Compound & Space group & Case & Method & Remark & Result \\
\hline
amorphous In-Ga-O with In:Ga = 2:1 & - & Ga atom (bonded to 5 O at 1.85 to 2.18 Å), sample 5, generated by quenching, no defect introduced & r2SCAN with semicore states & such values missed their lab check; a learned potential made the glass & quadrupole coupling C_Q of ⁷¹Ga 20.9 MHz \\
reaction AlH3(N(CH3)3)* → AlH3* + N(CH3)3* on Al-terminated Al3Ti(110) precovered with 3.6 N(CH3)2 per nm² & - & lateral cell area: 1.4 nm² & harmonic transition-state theory on optB88-vdW//rev-vdW-DF2 & the same calculation in rev-vdW-DF2 missed its lab check on clean surfaces' barriers; getting through the layer probably has a higher barrier; no saddle, as the path falls straight to the products; may be too fast, as any rise to the separated fragments isn't counted & log10 of the reaction probability per collision from the gas (300 °C, if the layer doesn't block it) -0.2 \\
α-Al2O3 & R-3c & Ge on Al's site next to N on O's site, charge -1, spin 1/2, about C1 symmetry, nucleus: Al with 6 O at 1.82 to 1.99 Å, 3.59 Å from the atom with the most spin & HSE06 & this charge is never the stable one; the isotropic part lacks core polarization & principal ²⁷Al hyperfine value (smallest in size) 7.79 MHz; principal ²⁷Al hyperfine value (middle in size) 8.20 MHz; principal ²⁷Al hyperfine value (largest in size) 10.0 MHz \\
fluorinated (001)-oriented m-HfO$_{2}$ slab with 7.6 bridge-bonded F atoms per nm² & - & N atom (bonded to 2 C and Si, and to Hf of the surface) of intact adsorbed SiMe2(NMe2)2, adsorbed at an areal density of 0.95/nm² & PBEsol ΔSCF on r2SCAN+rVV10 geometries & its lab check passed, but had no case like this; one of several forms of this termination; the surface is metastable, as it has a lower form & core-level N 1s binding energy (from the vacuum level of the adsorbate-free surface, calibrated to one measured line) 404.71 eV \\
fully hydrogen-covered diamond(111), a single H on each outermost C & - & etch step (*C)3CH + OH(g) → (*C)3C• + H2O(g) (OH• taking H), A = 0.88 nm² per surface cell & ωB97M-V//r2SCAN+rVV10 & not checked against measurements & reaction energy (from the separated reactants to the separated products) -0.71 eV; reaction energy (from the separated reactants to the adsorbed products, before desorption) -1.02 eV; desorption energy of the gaseous product 0.30 eV \\
h-BN & P63/mmc & vacancy of N next to interstitial H, at the measured lattice, charge 0, atom: N with 3 B at 1.46 to 1.51 Å, 2.4 Å from the defect & PBEsol ΔSCF on r2SCAN geometries & such values missed their lab check & core-level N 1s binding-energy shift (relative to the perfect crystal) 0.15 eV \\
4H-silicon carbide & P6$_{3}$mc & substitutional vanadium impurity at the Si site next to a C-site vacancy, h site of C, k site of Si, net magnetization 1 μB in the +2 charge state and 2 μB in the +1 charge state, +1 charge state in a metastable structure & HISS & such values missed their lab check & emission width at 0 K (electron capture at charge +2) 0.41 eV \\
Si(111) with a monolayer of H (one on each outermost Si atom) & - & etch step (*Si)3Si• + IF5(g) → (*Si)3SiF + IF4(g) (the dangling bond taking F from IF5), 1.15 nm² slab model & RPBE//r2SCAN+rVV10 & not checked against measurements & adsorption energy before reaction (negative if bound) -0.03 eV; reaction energy (from the separated reactants to the separated products) -1.98 eV \\
hydroxylated α-cristobalite SiO$_{2}$(101) (single silanols, 4.9 OH/nm²) & - & band of the O-H stretch of weakly hydrogen-bonded OH bonded to Si (the lower in wavenumber of 2 such; one mode per cell) at the reacting site after the step O-SiMe3* + AlMe3 → O-AlMe2* + SiMe4 (earlier: SiMe3(NMe2) binds at O-H and loses NMe2 as HNMe2), A$_{cell}$ = 1.6 nm² & PBEsol & not checked against measurements; the product may have lower forms & infrared intensity (per cell, field normal to the surface) 110 km/mol \\
six-coordinate site of α-AlF$_{3}$(01$\bar{1}$2) & - & reaction Al(hfac)* + 2 F* → Al vacancy + AlF2(hfac)(g) at a top Al atom (originally bonded to 6 F), A = 1.92 nm² per surface cell & HSE06-D3(BJ)//r2SCAN+rVV10 & not checked against measurements & desorption energy of the etch product 5.31 eV \\
amorphous In-Ga-Zn-O (In:Ga:Zn = 3:1:2) & - & O atom (bonded to 3 In and 1 Zn; 3.70 Å from the defect) at an O vacancy (charge +2; the missing O was bonded to 2 In, 1 Ga and 1 Zn; nearest metals In at 2.0 Å, Ga at 2.1 Å, In at 2.6 Å, Zn at 2.8 Å and Zn at 3.2 Å) & HSE06 on r2SCAN geometries & such values missed their lab check; a learned potential made the glass; includes a lasting rearrangement of the glass & quadrupole coupling C_Q of ¹⁷O 1.95 MHz \\
zinc-blende GaAs & F-43m & Cl on As's site, charge +2 & r2SCAN + T-matrix & not checked against measurements; the defect's scattering is probably a little low; a charged defect's resonance can depend on the cell's size; rough, as a distortion around the defect is nearly unstable & lowest resonant phonon-scattering frequency (sharp or broad, from the scattering phase shifts) 1.6 THz \\